Simulation summary

According to DFT-r2SCAN, ReOs<sub>4</sub>Al<sub>3</sub> (Im-3m) has a B<sub>0</sub> of 295 GPa. According to DFT-r2SCAN, ScMn<sub>2</sub> (Cmcm) has a B<sub>0</sub> of 66 GPa. At the DFT-PBE level, antifluorite beryllium carbide shows a B<sub>0</sub> of 202 GPa. At the DFT-r2SCAN level, ZrTiRe2 (Fm-3m) shows a B<sub>0</sub> of 221 GPa. At the DFT-PBE level, ZrZn (Pm-3m) shows a B<sub>0</sub> of 108 GPa. According to DFT-r2SCAN, BaPr<sub>2</sub>NiO<sub>5</sub> (Immm) has a B<sub>0</sub> of 129 GPa. According to DFT-r2SCAN, YRh<sub>3</sub>B<sub>2</sub> (P6/mmm) has a B<sub>0</sub> of 226 GPa. At the DFT-r2SCAN level, V<sub>3</sub>O<sub>7</sub> (trivanadium heptoxide) (P6<sub>3</sub>/m) shows a B<sub>0</sub> of 43 GPa. According to DFT-r2SCAN, HoThSe<sub>2</sub> (R-3m) has a B<sub>0</sub> of 94 GPa. At the DFT-r2SCAN level, CdSeSO<sub>7</sub> (P-1) shows a B<sub>0</sub> of 12 GPa. At the r2SCAN+rVV10 level, Cs<sub>2</sub>AuICl<sub>6</sub> (P2<sub>1</sub>/c) shows a B<sub>0</sub> of 14 GPa. According to DFT-r2SCAN, ZrAuCd (P-62m) has a B<sub>0</sub> of 123 GPa. According to DFT-PBE, PdIn (Pm-3m) has a B<sub>0</sub> of 110 GPa. At the DFT-PBE level, Li<sub>3</sub>NbSe<sub>4</sub> (P-43m) shows a B<sub>0</sub> of 10 GPa. According to DFT-r2SCAN, Ni<sub>3</sub>Pd<sub>3</sub>Si<sub>2</sub>B (P-62m) has a B<sub>0</sub> of 221 GPa. At the DFT-r2SCAN level, ordered NiTe<sub>0.5</sub>Se<sub>1.5</sub> (P2<sub>1</sub>) (no spin) shows a B<sub>0</sub> of 87 GPa.